Calculated properties

compound & symmetry & case & theory & result \\
\hline
HfSn$_3$Se$_6$S$_2$ & - & 2D slab, biaxially strained in plane by +1.5% & DFT (PBEsol) & mean distance to the closest neighbouring atom 2.654 Å; geometric thickness (center to center of the outermost atoms) 3.180 Å; distance from tin to the closest atom in its first coordination shell 2.629 Å; maximum first-shell bond length around tin 2.719 Å \\
CdZn$_2$S$_3$ & #146 & (0001)-plane biaxial strain: -1% & DFT (PBE) & cell volume per atom 21.8 Å3/atom \\